When a neutral Al-site vacancy in AlC2CdTi4 (P-6m2) (32-atom cell) is calculated with PBE, the N(E) within ~0.4 eV of EF is 0.622 states/eV per atom.
We ran vdW-DF-C09 on CGe2Sn3 (P3m1) and found that its N(E) within ~0.4 eV of EF is 0.148 states/eV per atom.
We ran WC on Zn substituting for Pd in L12 PdCu3 (Pm-3m) (1 in 8) and found that its N(E) within ~0.4 eV of EF is 0.326 states/eV per atom.
We ran PBE on NiSi2Ti (Pmm2) and found that its N(E) within ~0.4 eV of EF is 0.530 states/eV per atom.
When a neutral Zr vacancy in ZnZr2 (I4/mmm) (27-atom cell) is calculated with LDA, the N(E) within ~0.4 eV of EF is 0.951 states/eV per atom.
When B incorporated on the C sublattice (site 1 of 3) in C5Hf3Nb3 (Cm) (20% B) is calculated with SCAN, the N(E) within ~0.4 eV of EF is 0.325 states/eV per atom.
When a neutral H interstitial in Hf6C5 (C2/m) (33-atom cell) is calculated with r2SCAN+SOC, the N(E) within ~0.4 eV of EF is 0.224 states/eV per atom.
We ran PBEsol on Hf2N6NbTa3 (P-6m2) and found that its N(E) within ~0.4 eV of EF is 0.267 states/eV per atom.